First-principles data

1. single molybdenum adatom on the (100) surface of copper with quarter-monolayer chlorine coverage: transition-state theory on r²SCAN+rVV10 (remark: not checked against measurements; a lower route may have been missed; the added element's arrangement is assumed; the prefactor is assumed, and may be tenfold off) per-path rate constant for hopping in the lowest-barrier direction at 25 °C 94 s⁻¹, per-path rate constant for hopping in the lowest-barrier direction at 100 °C 18000 s⁻¹, per-path rate constant for hopping in the lowest-barrier direction at 250 °C 7.4e+06 s⁻¹, per-path rate constant for hopping in the lowest-barrier direction at 400 °C 2.3e+08 s⁻¹
2. germanium-doped ZrO2 in the polar Pca2_1 phase, Ge on 6.25% of cation sites, (111) film at -2% biaxial strain, one quasi-random Zr30Ge2O64 cell: r²SCAN (remark: not checked against measurements) cell parameter a 5.287 Å, cell length b 5.016 Å, c-axis lattice parameter 5.054 Å
3. polar o-Hf0.5Zr0.5O2 with 12.5% of the cations replaced by Gd and 3.12% of the O sites left vacant as compensation, (001) film at +2% biaxial strain, one quasi-random Hf14Zr14Gd4O62 cell, single domain, axis 1 the long one and 3 along the polarization as counted from fluorite: DFT-LDA (remark: not checked against measurements) stiffness tensor element c44 73 GPa, stiffness tensor element c55 57 GPa, stiffness tensor element c66 90 GPa
4. HZO in Pc, No. 7, N in an interstitial position, polar orthorhombic phase, Hf and Zr in alternate (001) planes, charge +2, spin 1/2, about C1 symmetry, nucleus: Zr with 6 O at 2.06 to 2.25 Å and 1 N at 2.16 Å, 2.16 Å from the atom with the most spin: DD-PBE0 on HSE06 geometries (remark: the isotropic part lacks core polarization) axial hyperfine parameter b of ⁹¹Zr (defined by A∥ = a + 2b) -0.56 MHz
5. gaseous InCl(OH2), name: aquachloroindium: B2GP-PLYP-D3(BJ)//ωB97X-D3(BJ) (remark: not checked against measurements) IE_v 9.18 eV, ionization energy (adiabatic) 8.62 eV, EA_vert 0.06 eV, electron affinity (adiabatic, anion in loosely held pieces) 0.46 eV, vertical detachment energy of the anion (weakly bound fragments) 0.89 eV
6. gaseous WBr6, name: tungsten hexabromide: binary-encounter-Bethe (BEB) theory on Hartree-Fock orbitals with an ωB97M-V threshold (remark: not checked against measurements; Hartree-Fock's electronic state may differ from DFT's) electron-impact total ionization cross section (TICS) at 12 eV 1.32 Å², electron-impact total ionization cross section (TICS) at 15 eV 5.21 Å², electron-impact total ionization cross section (TICS) at 20 eV 12.4 Å², electron-impact total ionization cross section (TICS) at 30 eV 20.7 Å², electron-impact total ionization cross section (TICS) at 50 eV 26.6 Å², electron-impact total ionization cross section (TICS) at 70 eV 27.0 Å²
7. Hf0.5Zr0.5O2 in the polar orthorhombic Pca2_1 structure with Y replacing 12.5% and Ce replacing 6.25% of the cations, charge-balanced by vacancies on 3.12% of the O sites, stress-free, one quasi-random Hf13Zr13Y4Ce2O62 cell: GGA-PBEsol (remark: the polar phase is strongly distorted; a more distorted form of the stress-free polar phase is lower) cell parameter a 5.228 Å, cell length b 5.118 Å, c-axis lattice parameter 5.132 Å
8. 4-layer stack of InSe in AbbA BccB AbbA BccB stacking, sites lettered from the bottom, anions in capitals, doped by two symmetric gates, carriers at 300 K, atoms held fixed: rev-vdW-DF2 (remark: not checked against measurements) carrier density in layer 1 from the bottom normalized to the total of 3×10¹³ holes/cm² 0.20, carrier density in layer 2 from the bottom normalized to the total of 3×10¹³ holes/cm² 0.30, carrier density in layer 3 from the bottom normalized to the total of 3×10¹³ holes/cm² 0.31, carrier density in layer 4 from the bottom normalized to the total of 3×10¹³ holes/cm² 0.20, carrier density in layer 1 from the bottom normalized to the total of 1×10¹³ holes/cm² 0.17, carrier density in layer 2 from the bottom normalized to the total of 1×10¹³ holes/cm² 0.33
9. fluorinated wurtzite ZnO(10-10), with 11.9 F per nm², ligand transfer F* + Zn(CH3)2 → CH3* + ZnF(CH3), which hands CH3 to a top Zn atom (originally bonded to 4 F and 1 O), 1.34 nm² cell: r²SCAN+rVV10 (remark: the surface is metastable, as it has a lower form) ZPE correction to the adsorption energy before reaction 0.02 eV
10. short-circuited Pt(001)/PbTiO3(001)/Pt(001) capacitor with a tetragonal P4mm film, 17 cation planes thick, ending in PbO, fcc Pt strained to fit the film, abrupt single-domain model, with Sr in place of all the outermost cations at its top interface, polarized toward the top interface: TASK on r²SCAN+rVV10 geometries (remark: the same calculation in HSE06 missed its lab check; carriers spilled into the film in r2SCAN+rVV10, so barriers and fields reflect a pinned band edge, not the interface) electron barrier Φe at the interface with negative bound polarization charge 1.38 eV, EC − EF at the interface that the polarisation points towards -0.29 eV, Φp (P pointing away from the interface) 1.11 eV, hole Schottky barrier height with polarization pointing toward the interface 2.78 eV
11. the transition state of the gas-phase insertion NbH3Cp2 + SiH2 → NbH2(SiH3)Cp2, singlet path: ωB97X-D3(BJ) imaginary frequency magnitude 247 cm^-1, total Hirshfeld charge of the reactant 1 fragment 0.36 e
12. uncharged aqueous species [TaCl(OH)4(H2O)], octahedral, singlet: B3LYP-D4/C-PCM with no outer waters bond length r(O-H) at the H bearing the most positive charge 0.972 Å, vibrational ZPE 200.3 kJ mol⁻¹, co-ordination number of the tantalum centre 6
13. one Ni atom on free-standing monolayer 1T-ZrS2 with two S vacancies, one in each face and as close as they can be, where it lands: r²SCAN+rVV10 (remark: this method missed its lab check) normal distance to the central plane of the 2D layer 1.02 Å
14. H-covered Ge(001)-2×1, reaction SiCl2(g) + H* → SiHCl2* (insertion in a surface bond) at a surface Sn atom next to Ge, 2.56 nm² cell: transition-state theory on rev-vdW-DF2//r²SCAN+rVV10 (remark: not checked against measurements) base-10 logarithm of the per-site rate (s⁻¹, per free site) of barrier crossing from the gas at 1 Torr and 300 °C 2.3, base-10 logarithm of the per-site rate (s⁻¹, per free site) of barrier crossing from the gas at 1 Torr and 400 °C 2.2, base-10 logarithm of the per-site rate (s⁻¹, per free site) of barrier crossing from the gas at 1 Torr and 500 °C 2.2, log10 k_ads→TS (k in s⁻¹) at 300 °C 8.1, log10 k_ads→TS (k in s⁻¹) at 400 °C 8.8, log10 k_ads→TS (k in s⁻¹) at 500 °C 9.3
15. wurtzite-phase GaN, (0001) film at +1% biaxial strain, uniform polarization reversal through the layered hexagonal structure: HSE06 on r²SCAN+rVV10 geometries computed energy gap (at the transition state) 3.11 eV
16. AlH(CH3)2Cl(a) → Al(CH3)2Cl(a) + H(a) on RhAl(110)-Al/Rh: RPBE//rev-vdW-DF2 (remark: this method puts whole depositions too far uphill; a bond is so stretched that an adsorbate may be little more than its pieces) ΔE_rxn (species adsorbed separately) -0.02 eV
17. HfRhGe in P-62m, r2SCAN structure: LAK ballistic conductance per unit area across the (0001) plane 0.457 ×10¹⁵ S/m², ballistic conductance per unit area across the (10-10) plane 0.299 ×10¹⁵ S/m², ballistic conductance per unit area across the (11-20) plane 0.305 ×10¹⁵ S/m², ballistic conductance per unit area across the (10-11) plane 0.447 ×10¹⁵ S/m²
18. diamond cubic silicon in Fd-3m, No. 227, Sn–Zn defect pair (Sn_Si–Zn_Si), charge -1, spin 1/2, about C3v symmetry, nucleus: Zn with 3 Si at 2.33 to 2.34 Å and 1 Sn at 2.66 Å, part of the defect, 2.66 Å from the atom with the most spin: DD-PBE0 on HSE06 geometries quadrupole coupling constant of ⁶⁷Zn 41.3 MHz, spin-up minus spin-down electron count in the atom's Voronoi cell 0.141 electrons
19. 12.5% Si-substituted polar orthorhombic ZrO2 (Pca21) with layer-by-layer dopant filling of adjacent cation planes normal to a, stress-free, Zr28Si4O64 cell, single domain, axis 1 the long one and 3 along the polarization as counted from fluorite: DFT-LDA (remark: not checked against measurements; functionals disagree widely) piezoelectric strain constant d33 -6.4 pm/V, thin-film piezoelectric coefficient d33,f along c, substrate-clamped -5.53 pm/V
20. diamond-cubic Ge in Fd-3m, Te migration by the vacancy mechanism, path: the lowest for long-range travel, on Ge's site, paired with a vacancy of Ge, charge -2: HSE (remark: the same calculation in r2SCAN missed its lab check) lowest principal value of the migration dipole tensor, P_saddle − ⟨P_ground⟩ with the ground state averaged over its orientations (positive when it dilates the lattice) -4.0 eV, intermediate principal value of the saddle-point elastic dipole tensor relative to the orientation-averaged ground state (positive = expansive) 0.9 eV, largest principal value of the saddle-point elastic dipole tensor relative to the orientationally averaged ground-state dipole tensor (positive for lattice expansion) 2.6 eV
21. surface reaction CHCHCHC(ads) + O(ads) → CCHCHC(ads) + OH(ads) on Rh(111): harmonic transition-state theory on RPBE//rev-vdW-DF2 base-10 logarithm of the per-site forward rate constant in s⁻¹ at 200 °C and unit coverages -0.1, base-10 logarithm of the per-site forward rate constant in s⁻¹ at 300 °C and unit coverages 2.2, base-10 logarithm of the per-site forward rate constant in s⁻¹ at 400 °C and unit coverages 3.9, log10 of the backward rate constant in site⁻¹ s⁻¹ at 300 °C and unit coverages 2.5
22. aqueous Ge–H oxidation of germanium, modeled as a GeH(GeH3)2-H cluster, with HOCl as the oxidant, 3 further explicit waters, etchant at 1 mol/L, one-step oxidation: ωB97M-V/C-PCM//B3LYP-D4 (remark: this method missed its lab check; the change with temperature is unreliable; B3LYP-D4 and ωB97M-V disagree, so the saddle may be misplaced; ωB97M-V's barriers for Ge and SiGe are far above those from measured etch rates) log10(k_Eyring/s⁻¹) per bond at 80 °C with 1 mol/L etchant -9.1
23. bare W(110) surface, Mo atom (in Cl3MoO; bonded to O and 3 Cl, and to 2 W of the surface) of the adsorbed product of the step MoOCl4 → MoOCl3* + Cl*, coverage 0.88 per nm²: r²SCAN on r²SCAN+rVV10 geometries (remark: not fully relaxed in its magnetic state; the product may have lower forms) Mo Bader charge (ground state) 0.97 e, final-state Bader charge of Mo, including the core-hole charge 0.60 e, gain in QTAIM electron population of the adsorbate due to the core hole (exaggerates the charge transfer) 1.19
24. bare, unpassivated (110) NiAl, O atom (bonded to C, and to 2 Al of the surface) of intact adsorbed acetone, coverage 1.08 per nm²: r²SCAN on r²SCAN+rVV10 geometries O Bader charge (ground state) -1.42 e, final-state Bader charge of O, including the core-hole charge -0.89 e, gain in QTAIM electron population of the adsorbate due to the core hole (exaggerates the charge transfer) 0.51
25. In-Zn-O in the amorphous phase (In:Zn at. ratio 1:2), O atom (neighbours Zn at 2.05 Å (which has 4 O), In at 2.12 Å (5 O), In at 2.12 Å (6 O), Zn at 2.16 Å (5 O); 2.39 Å from the defect) at an O vacancy holding two H (charge +1; as two H on metals; the missing O was bonded to 2 In and 2 Zn; nearest metals Zn at 1.9 Å, In at 2.1 Å, In at 2.3 Å, Zn at 3.0 Å and Zn at 3.4 Å): r²SCAN (remark: a learned potential made the glass; this form is never the stable one in HSE06) s-projected atomic spin population (PAW sphere) 0.004 electrons, α minus β p-electron population in the atom's PAW sphere 0.086 electrons
26. gas-phase DEA reaction C2F5CN + e⁻ → CF3CFCN + F⁻, parent molecule: pentafluoropropionitrile: CCSD(T)//ωB97X-D3(BJ) (remark: not checked against measurements) Eth (thermochemical, 0 K) 1.24 eV
27. gas-phase dissociative ionization e⁻ + InBr3(SMe2) → InBr2(SMe2) + Br⁺ + 2 e⁻: ωB97M-V//ωB97X-D3(BJ) (remark: not checked against measurements) Eth (thermochemical, 0 K) 15.08 eV
28. zinc blende AlN with O on 12.5% of the anion sites and compensating vacancies on 4.17% of the cation sites, stress-free, Al46N42O6 cell: r²SCAN+rVV10 (remark: not checked against measurements) energy difference from the wurtzite phase, E − E_wurtzite 50.8 meV per formula unit
29. TiO2 (rutile phase, 8-f.u. supercell, 1 Ti replaced with Hf), (101) film clamped to the lattice of MoO2, space group P1, the ideal rutile cell's axes: DFT-LDA (remark: the same calculation in PBEsol on the r2SCAN+rVV10 structure missed its lab check; for one orientation of the dopants) optical relative permittivity parallel to a 6.26, high-frequency dielectric constant along b 6.54, high-frequency relative permittivity parallel to the c axis 8.05
30. gaseous MoBr, name: molybdenum monobromide: ωB97M-V//ωB97X-D3(BJ) Mo 4d character of the orbital vacated on vertical ionization 48 %, Mo 5s character of the orbital vacated on vertical ionization 43 %, Br 4p character of the orbital vacated on vertical ionization 6 %, RMS radius of the orbital vacated by vertical ionization 1.6 Å
31. In-Ga-Zn oxide (amorphous, 1:3:2 metal atomic ratio), O atom (bonded to 2 Ga and 1 Zn; 2.58 Å from the defect) at an O vacancy (charge 0; the missing O was bonded to 2 In, 1 Ga and 1 Zn; nearest metals In at 1.8 Å, In at 1.9 Å, Ga at 2.2 Å, Zn at 2.5 Å and Ga at 3.6 Å): r²SCAN (remark: such values missed their lab check; a learned potential made the glass; the sign means little, as η is near 1) ¹⁷O quadrupole coupling C_Q (eQV_zz/h) -4.55 MHz, electric-field-gradient (EFG) asymmetry η 0.99
32. In-Ga-Zn oxide (amorphous, 1:1:4 metal atomic ratio), In atom (neighbours O at 2.10, 2.14, 2.15, 2.16 and 2.36 Å; nearest metal In at 3.23 Å; 3.93 Å from the defect) at an O vacancy holding one H (charge 0; as H on metal; the missing O was bonded to 2 In and 2 Zn; nearest metals In at 1.9 Å, In at 2.2 Å, Zn at 2.3 Å, Zn at 2.5 Å and In at 3.5 Å): r²SCAN (remark: not checked against measurements; a learned potential made the glass; it may ionize in a larger cell; this method's Ga and In couplings were 30 to 70% too small in two measured radicals; the isotropic part lacks core polarization; this form is never the stable one in HSE06) isotropic ¹¹⁵In HFCC 57.9 MHz, smallest-magnitude eigenvalue of the In-115 hyperfine matrix 56.5 MHz, principal value of A(¹¹⁵In) with the second-largest magnitude 56.8 MHz, largest-magnitude eigenvalue of the In-115 hyperfine matrix 60.5 MHz